| Formula | Space group | Functional | Remark | Largest atomic moment [μB] | Magnetisation [T] | Size of the spin polarisation at Fermi level [%] | Lead of parallel spins over the best other order [meV per magnetic atom] |
|---|---|---|---|---|---|---|---|
| MoV2S6 | P3m1 | r2SCAN+rVV10 | the magnetic order is undecided | 0.90 | 0.14 | 53 | 0.0 |